At the BEEF-vdW level, a neutral missing zinc atom (v(Zn)) in tetragonal ZnCu6Pt (P4/mmm) (32-site supercell) shows a density of states within about 0.4 eV of the Fermi level of 0.295 states/eV per atom.